HfGe (No. 194) / r²SCAN / enthalpy of formation: -0.7 eV/atom
InPdAgLa (No. 160) / LDA / average DOS within approximately ±0.2 eV of the Fermi level: 0.763 states/eV per atom / mean Fermi velocity ⟨v_F⟩: 3.965 10⁵ m/s